Computed values

N12 predicts that CuAg5 (Cm) (remark: doubtful: it includes the strain energy of another functional's geometry) has a ΔE_f of 0.05 eV per atom.

B3PW91 gives CoCu2SiO5 (C2/m) (remark: doubtful: the run may have ended in a false, metastable or unconverged electronic or spin state) a calculated largest spacing between adjacent energy levels near the Fermi level of 2.876 eV and a calculated gap between the highest occupied and lowest unoccupied levels of 2.876 eV.

HSEsol predicts that Al substituting for Zn (next to 2 Pt and 1 Zn) in Y2PtZn3 (Pmm2) (1 in 24) has a mean density of states in a window of roughly ±0.4 eV centred on E_F of 0.523 states/eV per atom.

Measurements on AlVMn2 (Fm-3m) find a saturation moment per atom of 0.485 μB (L21, 5 K). vdW-DF-cx predicts that Heusler AlVMn2 (remark: doubtful) has a magnetic moment per atom of 0.49 Bohr magnetons per atom.

r²SCAN+D3(BJ)-ATM+SOC predicts that the (010) PtLaGeSi surface (P2_1/m) (13.0 Å thin film) (remark: doubtful: it includes the strain energy of another functional's geometry) has a surface energy σ of 1.36 J/m².

PBEsol gives InAgCa2Se4 (I-42m) a conduction-band effective mass of 0.19 m_e.

N12 predicts that the (10-10) surface of Hf2IrAl3 (P63/mmc) (9.0 Å film) (remark: doubtful: it includes the strain energy of another functional's geometry) has a surface energy σ of 1.95 J/m².

PET-OMat-S (machine-learned potential) predicts that ZrMnCu4 (F-43m) has a VRH shear modulus G of 51.06 GPa, an isotropic Young's modulus in the Voigt–Reuss–Hill (VRH) scheme of 133.5 GPa, an elastic constant C11 of 174.0 GPa, an elastic constant C12 of 85.95 GPa, an elastic constant C44 of 56.38 GPa and an ω_max(Γ) of the simulation cell of 328.9 cm-1.

r²SCAN+D3(BJ) gives AlGaS2Se (Cmc2_1) a ΔE_f of -0.92 eV per atom.

r2SCAN predicts that BiAg6La6Sb5 (P-62m) (near pair) has a binding energy E_b of the defect pair (negative for attraction) of -0.007 eV.

PBEsol predicts that In3Ga2AlN3As3 (Cm) has a mean atomic volume of 18.6 Å^3/atom.

HSE06 gives the (100) PbBa2F6 surface (Immm) (8.6 Å thin film) a calculated band gap of 6.23 eV.

r²SCAN+rVV10 predicts that the (010) CuAgCs2O4 surface (Amm2) (13.0 Å thin film) has an ionization energy of 3.78 eV.

rVV10 predicts that a 2D form of GaSBr (Pmn2_1) (3L) has an electron affinity of 4.83 eV.

PBEsol predicts that Rh4Ni3PtGe4 (P-43m) has a mean atomic volume of 14.6 Å^3/atom.

r2SCAN gives the point defect Br_Mg in cubic MgO2 (substitution level 1/8) a unit cell dimension a of 4.952 Å, an average distance from the dopant site to its 6 nearest neighbors of 2.444 Å and a per-atom volume change ΔV/V_0 of 8.008 %.